Computed values

- ScF3(100), fivefold site, ligand transfer F* + SiCl4 → Cl* + SiFCl3, which hands Cl to a top Sc atom (originally bonded to 5 F), 1.62 nm² cell: r2SCAN+rVV10 (remark: this method missed its lab check on barriers; a more strongly bound state lies off this path) overall barrier including desorption (largest rise from any state to a later one) 0.37 eV
- H3PO4 attack on an Al(NH2)2(NH3)-NHAl(NH2)2(NH3) cluster representing AlN with Al–N bond rupture in aqueous medium, 3 further explicit waters, etchant at 1 mol/L, a path on which the metal first binds the new group: r2SCAN-D4/SMD//B3LYP-D4 (remark: this method missed its lab check; includes the metal's uptake of water; the metal may hold too few waters; forms with a further bridge, which can be much lower, were left out) free energy of the pre-reaction complex with respect to the isolated reactants at 25 °C -349.8 kJ/mol, activation free energy from the separated reactants to the first transition state (Al–O bond formation) at 25 °C -332.0 kJ/mol, Gibbs free energy of the intermediate (bond intact, new non-water ligand on the metal) relative to the separated reactants at 25 °C -395.8 kJ/mol, Gibbs energy at 25 °C of the second transition state, where the aluminum–nitrogen bond breaks, referenced to infinitely separated reactants -336.3 kJ/mol, free energy of the product complex with respect to the isolated reactants at 25 °C -434.4 kJ/mol
- Y impurity at the bcc-Mo Σ11(332)[1-10] STGB, most stable site, one solute atom per 0.93 nm²: r2SCAN distance between the yttrium solute and its closest molybdenum neighbor 2.85 angstrom, Bader charge of the Y solute 1.39 e, Voronoi atomic volume of segregated Y 19.7 Å3
- α-cristobalite SiO2(101) with 4.9 single silanols per nm², N atom (in Cl3H2NTa; bonded to 2 H and Ta) of the adsorbed product of the step O-TaCl4* + NH3 → O-TaCl3(NH2)* + HCl (earlier: TaCl5 binds at O-H and loses Cl as HCl), coverage 0.61 per nm²: HSE06 ΔSCF on r2SCAN+rVV10 geometries (remark: its lab check passed, but had no case like this; the product may have lower forms) N 1s BE (vs. E_vac of the adsorbate-free surface, one-point calibration to experiment) 404.61 eV
- layered hexagonal (held flat) AlN with B on 8.33% of the cation sites and Y on 8.33% of the cation sites, stress-free, one quasi-random Al40B4Y4N48 cell: r2SCAN+rVV10 cell volume normalised by the number of cation sites 20.31 Å3, axial ratio 1.299
- Ir5 on F-terminated α-Al2O3(0001) (bridging F density 15.3 nm⁻²), lowest heaped or upright form: r2SCAN+rVV10 r_min(Ir-Ir) within the cluster 2.33 angstrom, nearest-neighbour distance to surface F 2.51 angstrom, net Bader charge of the cluster 0.04 e, μ_spin(cluster), Hirshfeld 6.9 Bohr magnetons, cluster/support interaction energy with the isolated cluster kept at its adsorbed geometry (positive for attraction) 0.76 eV
- HfSiO4 (#141), Cu atom occupying a Hf lattice site (CuHf), charge +1, spin 2, about C1 symmetry, nucleus: O with 1 Si at 1.71 Å and 1 Hf at 2.39 Å, 2.45 Å from the atom with the most spin: HSE06 (remark: a lower, rearranged state exists) smallest-magnitude principal value of the ¹⁷O hyperfine tensor 17.9 MHz, ¹⁷O A-tensor eigenvalue of intermediate magnitude 19.2 MHz, largest-magnitude principal value of the ¹⁷O hyperfine tensor -77.6 MHz, core correction A1c to the ¹⁷O Fermi-contact hyperfine coupling 27.7 MHz
- AlP (space group F-43m) doped with 7.6×10²⁰ cm⁻³ Se occupying 3.12% of the P sublattice, periodic array of neutral dopants, at the undoped r2SCAN lattice, no spin-orbit coupling: LAK on r2SCAN geometries (remark: not checked against measurements) doping-induced valence band edge shift (aligned at the host cores) -0.059 eV, retained spectral weight at the valence band maximum (VBM) 99 %, Se character of the VBM 1.2 %, energy shift of the bottom of the conduction band on doping, with the cores of the host atoms lined up -0.045 eV, Bloch spectral weight of the CB edge 99 %, Se share of the CB edge 2.0 %
- HfZrO4 (Pc), N on O's site, on the O site with 2 Hf + 2 Zr neighbours at a mean 2.19 Å, net spin 1 μB at charge +6 and 0 μB at charge +5: HSE06 (remark: it has rearranged away from the named sites; one charge is never the lowest (negative U); an unsure charge correction; the carrier changes its orbital on the way; a lower structure may be missing; the host also self-traps holes; such barriers missed their lab check, and real ones can be far lower) classical barrier to hole trapping by the defect in charge state +5, from configuration-coordinate curves 0.28 eV
- zinc-blende ZnS (F-43m), interstitial Ge, in the lowest form on its migration path: r2SCAN (remark: a rival form or path lies close; not checked against measurements) relaxation volume ΔV_rel of the 0 charge state 31.8 Å3
- Ge-terminated Si(001)-2×1, otherwise clean, reaction Ga(C2H5)2* → GaC2H5* + H* + C2H4(g) (β-hydride elimination; the group's β H atom goes to a surface Ge atom that is three or more bonds from its site) at the two atoms of one dimer (Ge-Ga(C2H5)2 and Ge-H), 2.36 nm² cell: transition-state theory on HSE06-D3(BJ)//r2SCAN+rVV10 (remark: not checked against measurements; the surface rearranged as it relaxed) log10 of the first-order rate constant for barrier crossing in 1/s at 400 °C 5.6, log10 of the first-order rate constant for barrier crossing in 1/s at 600 °C 7.2, log10 of the first-order rate constant for barrier crossing in 1/s at 800 °C 8.2, log10 of the first-order rate constant for barrier crossing in 1/s at 1000 °C 8.9
- perovskite CaTiO3 where K substitutes for 4 Ca and Nb substitutes for 4 Ti, per 8 formula units, one quasi-random cell, stress-free, space group P1, pseudocubic axes a ≤ b ≤ c: LDA (remark: not checked against measurements) cell parameter a 3.861 angstrom, b 3.862 angstrom, unit cell parameter c 3.877 angstrom, Vf.u. 57.81 Å3
- N-vacancy defect near the interface between Al2O3 and Al0.25Ga0.75N(0001), 6.1 Å into the Al0.25Ga0.75N from interface 2, the N face, (000-1), of Al0.25Ga0.75N against Al2O3, at a site bonded to 1 Al + 3 Ga: HSE06 (remark: one site in one model) minimum Ga–Ga distance across the vacancy (q = -1) 2.69 angstrom
- amorphous Ga-Zn oxide (Ga:Zn = 1:1), Ga atom (bonded to 4 O; 3.48 Å from the defect) at an O vacancy (charge 0; the missing O was bonded to 2 Ga and 1 Zn; nearest metals Ga at 1.2 Å, Ga at 1.7 Å, Zn at 2.7 Å, Ga at 3.1 Å and Zn at 3.3 Å): r2SCAN (remark: such values missed their lab check; a learned potential made the glass) C_Q (e²qQ/h) of ⁷¹Ga 14.4 MHz, asymmetry ηQ of the quadrupole coupling tensor 0.43
- reaction Ti(CH3CH(CH3)O)4* → Ti(CH3CH(CH3)O)3(CH3C(CH3)O)* + H* on Si/Ti-terminated Ti5Si3(0001): RPBE//rev-vdW-DF2 (remark: the program warned about an electronic state) transition-state energy relative to the adsorbed reactant 1.09 eV, Ea,app (from the gas-phase reactant) 0.14 eV
- diffusion of the pair of substitutional Sn and a vacancy on Ni sites along the Σ3 (111)[1-10] symmetric tilt grain boundary in CsCl-type NiAl: PBEsol (remark: not checked against measurements) defect formation energy at the boundary minus that of the same defect in bulk NiAl -2.04 eV
- diamond-cubic Ge (Fd-3m), Bi on Ge's site next to P on Ge's site, net spin 0 μB at charge +2 and 1 μB at charge +1: HISS (remark: one charge is never the lowest (negative U); the pair isn't bound at some charges; such barriers missed their lab check, and real ones can be far lower) classical barrier to hole trapping by the defect in charge state +1, from configuration-coordinate curves 0.03 eV
- gaseous AsO2H, name: hydridodioxoarsenic: binary-encounter-Bethe (BEB) theory on G0W0 levels//ωB97X-D3(BJ) (remark: this method missed its lab check) maximum of the total ionization cross section σ_ion(E) for electron collisions 6.75 Å²
- clean rutile SnO2(110) slab, ordered monolayer of the carboxylic acid C5H10O2 (R-COOH → RCOO* + H*, R = butyl, H* on a surface anion), 2.33 molecules per nm², 1 per cell: rev-vdW-DF2 (remark: not checked against measurements; sensitive to the slab's thickness) energy change per molecule on reaction of the gas with the uncoated surface (negative if energy is released) -2.82 eV, SAM formation energy per area vs the unfunctionalized surface and gas-phase precursor (favorable when negative) -6.6 eV/nm²
- Zn4SeS3 (P-43m), Cr on Zn's site, an ordered alloy: HSE06 (remark: this method missed its lab check) highest stable defect charge state 1 e, lowest stable net charge -1 e
- amorphous In-Ga-Zn oxide (In:Ga:Zn = 10:1:1), O atom (bonded to 3 In and 1 Ga; 2.95 Å from the defect) at an O vacancy (charge +2; the missing O was bonded to 3 In and 1 Ga; nearest metals Ga at 2.2 Å, In at 2.3 Å, In at 2.8 Å and Ga at 3.9 Å): HSE06 on r2SCAN geometries (remark: such values missed their lab check; a learned potential made the glass; includes a lasting rearrangement of the glass) ¹⁷O quadrupole coupling C_Q (eQV_zz/h) -2.14 MHz
- reaction Ni(CH2CHCH2)(Cp)* → Ni(CH2CHCH)(Cp)* + H* on Si-terminated NiSi2(111) precovered with 5.2 I per nm², 1.15 nm² cell: rev-vdW-DF2 (remark: this method missed its lab check on clean surfaces' barriers; the barrier may be too high, as the path starts above the reactants' lowest state; the barrier may be too low, as DFT didn't follow the whole path; it binds differently on the clean surface) coverage-induced shift of the transition-state energy from its clean-surface value, both relative to the gas phase 0.28 eV
- gaseous Nb(O)Et3, name: triethyloxoniobium: ωB97M-V//ωB97X-D3(BJ) (remark: not checked against measurements) vertical IE 9.32 eV, adiabatic IP (cation undergoes rearrangement) 7.89 eV, EA (vertical) 0.10 eV, adiabatic electron affinity EA_ad 0.74 eV, VDE (anion) 1.19 eV
- polar orthorhombic HfO2 (space group Pca2_1) with 6.25% of the cations replaced by La and 3.12% of the anions replaced by H, stress-free, one quasi-random Hf30La2O62H2 cell: PBEsol (remark: not checked against measurements) unit-cell parameter a 5.252 angstrom, lattice parameter b 5.048 angstrom, c lattice parameter 5.079 angstrom